Computed values

crystal  system  functional  remark  min. d(Zr–Ni), adsorbate Zr to surface Ni [Å]
Zr(NMe2)4 adsorbed on bare Ni(111)  coverage 1.20 per nm², intact  rev-vdW-DF2  -  2.51
Zr(NEtMe)4 adsorbed on bare NiSi(010), in the setting Pnma, whose b is the shortest axis  coverage 0.44 per nm², intact  rev-vdW-DF2  partly dissociated, with a bond stretched by over 18%; the thin slab distorts; the surface is metastable, as it has a lower form  2.96